1. ZrCp(NMe2)3 adsorbed on bare Ir(111), coverage 0.98 per nm², intact: r2SCAN+rVV10 (remark: at best metastable, as a reacted form is lower in r2SCAN+rVV10) shortest N_ads–Ir_surf bond distance 2.18 angstrom, largest Δr(Zr–C) upon adsorption 0.146 angstrom, largest Δr(Zr–N) upon adsorption 0.126 angstrom, largest Δr(C–H) upon adsorption 0.023 angstrom
2. reaction Si(CH3)(OC(CF3)(CHC(CF3)(O)))* → hfac* + SiCH3* on Cu(111), hfac: hexafluoroacetylacetonate: rev-vdW-DF2 (remark: this method missed its lab check) reaction barrier measured from the adsorbed reactant 0.56 eV
3. amorphous SiO$_2$ with 4.1 OH/nm², reaction O-Si(SiCl3)Cl2* + H2O → O-Si(SiCl3)Cl(OH)* + HCl (co-reactant's ligand exchange; following O-H* + Si2Cl6 → O-Si(SiCl3)Cl2* + HCl; the grafted Si is bonded to one O of the surface; SiCl3 = trichlorosilyl), 1.45 nm² cell: r2SCAN+rVV10 (remark: this method missed its lab check on barriers; a higher saddle may lie on the way; one patch of a glass that a learned potential made) energy barrier measured from the adsorbed state 0.56 eV, ΔE‡ measured from the infinitely separated reactants 0.01 eV, E$_b$,rev referenced to the adsorbed products 0.57 eV
4. amorphous In-Ga-Zn oxide (In:Ga:Zn = 5:1:3), O atom (bonded to 2 In and 2 Zn at 1.92 to 2.61 Å), defect-free, quenched sample 3: r2SCAN with semicore states (remark: such values missed their lab check; a learned potential made the glass) ¹⁷O quadrupole coupling C_Q (eQV_zz/h) 1.96 MHz
5. clean ruthenium (0001) surface, reaction [C2H5S]* + HfCl4 → Cl* + [C2H5S]HfCl3 at a full inhibitor layer of ethanethiol (bound by EtSH → C2H5S* + ½ H2; 6.3 per nm²), 1.57 nm² cell: optB88-vdW//r2SCAN+rVV10 (remark: not checked against measurements) reaction energy from the separated reactants to the separated products 0.95 eV
6. amorphous TiO$_2$ with 4.1 OH/nm², reaction Ru(C6H6)(chd) → Ru(C6H6)* + chd (Ru(C6H6)(chd) = (benzene)(1,3-cyclohexadiene)ruthenium), 1.46 nm² cell, gas at 10 Pa: transition-state theory on r2SCAN+rVV10 (remark: this method missed its lab check on sticking probabilities; a higher saddle may lie on the way; a lower path may exist; an upper limit; its electronic state is in doubt; one patch of a glass that a learned potential made; with estimated vibrations) log10(ν / s⁻¹) of the reaction out of the adsorbed state at 250 °C 11.8, lg(k/s⁻¹) for the reaction starting from the adsorbed state, 250 °C 1.3
7. gaseous NiH⁻, anion of: nickel monohydride: ωB97M-V//ωB97X-D3(BJ) (remark: a ground state's spin is unsure) lowest-energy spin multiplicity 3
8. ZrO$_2$($\bar{1}$11) (monoclinic, hydroxylated, bridging OH at 4.5 nm⁻²), surface Zr atom (bonded to 6 O, and to S of the adsorbate; 1.2 Å below the adsorbate-free surface's top heavy atom) beside reacted PhSH (split into C6H5S (on Zr) and H (on O)), coverage 0.75 per nm²: r2SCAN+rVV10 (remark: other products may be lower) smallest bond length d(Zr–O) 2.07 angstrom, maximum Zr–O bond length 2.27 angstrom, zirconium–sulfur bond distance to the adsorbate 2.73 angstrom
9. a-Si$_3$N$_4$ surface at coverages of 4.3 nm⁻² for NH$_2$ and 4.3 nm⁻² for NH, Hf atom (in C6H18HfN3; bonded to 3 N, and to 2 N of the surface) of the adsorbed product of the step N-H* + Hf(NMe2)4 → N-Hf(NMe2)3* + HNMe2, coverage 0.86 per nm²: r2SCAN+rVV10 (remark: one small patch, and a learned potential made the glass; the surface is metastable, as it has a lower form; the product may have lower forms) smallest bond length d(Hf–N) 2.02 angstrom, maximum Hf–N bond length 2.22 angstrom, d$_{min}$(Hf_ads–N_surf) 2.09 angstrom, d$_{max}$(Hf–N_surf) 2.33 angstrom, height relative to the topmost heavy atom of the surface before adsorption 0.1 angstrom
10. an isolated pair of neutral S and Zr atoms, lowest electronic state found, head-on collision, by centre-of-mass energy: scalar-relativistic MP2 (remark: not checked against measurements; less sure, as one determinant describes the pair poorly) turning-point distance for a collision energy of 100 eV 1.035 angstrom
11. metathesis reaction Rh(CH$_2$CHCH$_2$)$_3$ + AlH$_3$ → RhH(CH$_2$CHCH$_2$)$_2$ + AlH$_2$(CH$_2$CHCH$_2$) in the gas phase: transition-state theory with Eckart tunneling on PBE0-D3(BJ)//ωB97X-D3(BJ) (remark: not checked against measurements; one step's saddle wasn't found in DFT; overstated, as the saddle lies below the reactants; the pair may be trapped as a complex) log10 k at 100 °C (high-pressure limit, k in cm³ molecule⁻¹ s⁻¹) -12.0, log10 k at 200 °C (high-pressure limit, k in cm³ molecule⁻¹ s⁻¹) -12.4, log10 k at 300 °C (high-pressure limit, k in cm³ molecule⁻¹ s⁻¹) -12.6, log10 k at 400 °C (high-pressure limit, k in cm³ molecule⁻¹ s⁻¹) -12.8
12. m-hafnium oxide, substitutional aluminum on the hafnium site paired with substitutional fluorine on the oxygen site, charge +1, spin 1/2, on the O site with 3 Hf at a mean 2.08 Å, about C1 symmetry, nucleus: Al with 5 O at 1.84 to 2.00 Å, part of the defect, 2.91 Å from the atom with the most spin: HSE06 (remark: a lower, rearranged state exists; the isotropic part lacks core polarization) smallest-magnitude principal value of the ²⁷Al hyperfine tensor -4.47 MHz, ²⁷Al principal hyperfine constant A$_{ii}$ (middle in magnitude) -5.51 MHz, aluminum-27 A-tensor principal value with the largest magnitude -5.98 MHz
13. ZnF2(110), reaction Zn* + 2 F* + SiCl4(g) → Zn vacancy + ZnFCl(g) + SiFCl3(g) at a top Zn atom (originally bonded to 5 F), 1.65 nm² cell: ωB97M-V//r2SCAN+rVV10 (remark: r2SCAN+rVV10 missed its lab check on which materials etch) overall reaction energy per atom removed 2.64 eV
14. low-density amorphous InGaZnO$_4$ (5.24 g/cm³), O atom (bonded to 1 In, 2 Ga and 1 Zn; 3.54 Å from the defect) at interstitial H (charge -1; as H on metal; nearest metals Ga at 1.6 Å, In at 2.7 Å, Ga at 2.7 Å, Ga at 2.9 Å and Zn at 2.9 Å): r²SCAN (remark: such values missed their lab check; a learned potential made the glass; usually not the lowest form at this charge) ¹⁷O quadrupole coupling C_Q (eQV_zz/h) -2.71 MHz, η (EFG) 0.27
15. tetragonal (P42/nmc) HfO2 with Yb on 12.5% of the cation sites and compensating vacancies on 3.12% of the O sites, stress-free, one quasi-random Hf28Yb4O62 cell: HSE06 (remark: not checked against measurements; the tetragonal cell is distorted, and is tetragonal only on average; nearer to cubic than to tetragonal) shortest lattice parameter of the pseudocubic cell 5.106 angstrom, intermediate axis length of the pseudocubic unit cell 5.114 angstrom, largest of the three pseudocubic cell lengths 5.127 angstrom
16. gas-phase ion-pair formation e⁻ + SiMe3(nBu) → SiMe3⁻ + nBu⁺ (rearranged) + e⁻: PBE0-D3(BJ)//ωB97X-D3(BJ) (remark: not checked against measurements) 0 K thermochemical threshold energy 9.95 eV